{"formula": "SnTiS3Se", "case": "2D slab, under an in-plane biaxial strain of +3%", "xc": "DFT (PBE)", "electronic density of states near the Fermi level (within about 0.2 eV) [states/eV per atom]": 0.183, "total energy per atom referenced to zero strain [meV per atom]": 9.506, "avg. in-plane σ_2D (tension > 0) [N/m]": 1.140}
{"formula": "NiAs-type SnAu", "case": "under biaxial strain of -1.5% in the (11-20) plane", "xc": "DFT (PBE)", "electronic density of states near the Fermi level (within about 0.2 eV) [states/eV per atom]": 0.328, "mean Fermi speed [10⁵ m/s]": 11.37}
{"formula": "HgPbTe2", "sg": "R-3m", "case": "external pressure of 3 GPa", "xc": "DFT (PBEsol)", "electronic density of states near the Fermi level (within about 0.2 eV) [states/eV per atom]": 0.344, "mean Fermi speed [10⁵ m/s]": 7.793}
{"formula": "Ru3Pt2CoFe2", "sg": "Pmm2", "xc": "DFT (PBEsol)", "electronic density of states near the Fermi level (within about 0.2 eV) [states/eV per atom]": 1.146, "spin polarization ratio near the Fermi energy [%]": 4.82, "largest local spin magnetic moment μ_spin [Bohr magnetons]": 2.742}
{"formula": "CrTaCN", "sg": "Pmm2", "xc": "DFT-LDA", "electronic density of states near the Fermi level (within about 0.2 eV) [states/eV per atom]": 0.209, "mean Fermi speed [10⁵ m/s]": 3.069}
{"formula": "TaGa3", "sg": "I4/mmm", "case": "+1% biaxial strain in the (001) plane", "xc": "DFT-LDA", "electronic density of states near the Fermi level (within about 0.2 eV) [states/eV per atom]": 0.194, "total energy per atom referenced to zero strain [meV per atom]": 3.129, "average in-plane stress (tensile positive) [GPa]": 3.386}
{"formula": "Ir2PtNiSi4", "sg": "Pm", "xc": "revTPSS", "electronic density of states near the Fermi level (within about 0.2 eV) [states/eV per atom]": 0.180}
{"formula": "NaAs", "sg": "P4/mmm", "case": "in the NaSb lattice", "xc": "revPBE", "electronic density of states near the Fermi level (within about 0.2 eV) [states/eV per atom]": 0.515, "mean Fermi speed [10⁵ m/s]": 7.326}